First-principles data

Within HSEsol, a sheet of HfO2 is found to have an E_vac − E_VBM of 9.1 eV. Within DFT-PBEsol, an atomically thin sheet of MoSSe (both in-plane lattice constants changed by +3%) is found to have an E_vac − E_VBM of 5.6 eV. An atomically thin sheet of GaSbSe₂Te was studied in DFT-HSE06 (remark: doubtful), where its E_vac − E_VBM equals 5.1 eV. Within rev-vdW-DF2, an atomically thin sheet of ordered Sn₀.₅Ge₀.₅Se₀.₂₅Te₀.₇₅ (both in-plane lattice constants changed by +1.6%) (remark: doubtful) is found to have an E_vac − E_VBM of 4.3 eV. Within DFT-PBE, a sheet of MoCl3 (remark: not the ground state) is found to have an E_vac − E_VBM of 5.3 eV. Within DFT (LDA), an atomically thin sheet of InTe (both in-plane lattice constants changed by +0.5%) is found to have an E_vac − E_VBM of 5.6 eV. An atomically thin sheet of TiSnF₈ was studied in HSEsol, where its E_vac − E_VBM equals 12.5 eV. Within HSEsol, an atomically thin sheet of ordered PbS₀.₅Se₀.₅ (remark: doubtful) is found to have an E_vac − E_VBM of 4.7 eV. Within AM05, a sheet of Si2AsP (+2% biaxial strain in its plane) is found to have an E_vac − E_VBM of 5.4 eV. Within DFT-HSE06, an atomically thin sheet of ordered TiSTe₀.₇₅Se₀.₂₅ (remark: doubtful) is found to have an E_vac − E_VBM of 4.7 eV. Within DFT-r2SCAN, an atomically thin sheet of Ge₂PtS₃Se₃ (both in-plane lattice constants changed by +2%) (remark: doubtful) is found to have an E_vac − E_VBM of 6.0 eV. An atomically thin sheet of HfNBr was studied in DFT (LDA), where its E_vac − E_VBM equals 6.2 eV. Within HSE06@PBE, an atomically thin sheet of ordered In₀.₅Ga₀.₅Se (both in-plane lattice constants changed by +2%) is found to have an E_vac − E_VBM of 6.2 eV. Within HSE06@PBE, a sheet of GaTe (-1.2% biaxial strain in its plane) is found to have an E_vac − E_VBM of 5.7 eV. An atomically thin sheet of ordered Cd₀.₅Mg₀.₅Cl₂ (both in-plane lattice constants changed by +1.6%) was studied in PBE+D3(BJ), where its E_vac − E_VBM equals 8.0 eV. An atomically thin sheet of MoO₃ (both in-plane lattice constants changed by +2%) was studied in WC, where its E_vac − E_VBM equals 8.3 eV.